Q: What does r2SCAN give for MgLa2GeO6 (R-3) (-3% biaxial strain in the (0001) plane, other dimensions held)?
A: The mean in-plane stress, positive in tension is -14.38 GPa.

Task: estimate the PBEsol result for NaSbS2 (C2/m) (+3% biaxial strain in the (001) plane).
Answer: mean in-plane stress, positive in tension 2.691 GPa

Q: What does PBEsol give for In6WO12 (R-3) (+1.5% biaxial strain in the (11-20) plane, other dimensions held)?
A: The mean in-plane stress, positive in tension is 5.283 GPa.

Q: What does SOGGA give for FePt$_2$Zn (P4/mmm) ((001) in-plane biaxial strain of +1.2%)?
A: The mean in-plane stress, positive in tension is 3.069 GPa.

Task: estimate the PBEsol result for BaSrGa$_6$AlIn (Imm2) ((010) in-plane biaxial strain of -1%).
Answer: mean in-plane stress, positive in tension -0.756 GPa

Task: estimate the r2SCAN result for AuIn$_2$ (Pnma) ((010) in-plane biaxial strain of +2%).
Answer: mean in-plane stress, positive in tension 1.423 GPa

Task: estimate the PBEsol result for Mn2CoGe (P4/mmm) (+3% biaxial strain in the (001) plane, other dimensions held).
Answer: mean in-plane stress, positive in tension 11.39 GPa

Task: estimate the PBEsol result for scheelite LuNbO$_4$ ((001) in-plane biaxial strain of +2.4%).
Answer: mean in-plane stress, positive in tension 7.682 GPa

Q: What does PBEsol give for Cu5AuAg2In6Sn2 (Fmm2) (-1.2% biaxial strain in the (010) plane)?
A: The mean in-plane stress, positive in tension is -1.474 GPa.

Q: What does PBEsol give for Sb2InSn (P4/mmm) (-3% biaxial strain in the (001) plane, other dimensions held)?
A: The mean in-plane stress, positive in tension is -6.029 GPa.

Task: estimate the r2SCAN result for Cr$_3$Ge (Fm$\bar{3}$m) ((111) in-plane biaxial strain of +1%).
Answer: mean in-plane stress, positive in tension 2.309 GPa

Task: estimate the PBEsol result for Mg$_2$TiO$_4$ (Imma) ((010) plane strained biaxially by -2.4%, remaining dimensions unchanged).
Answer: mean in-plane stress, positive in tension -9.036 GPa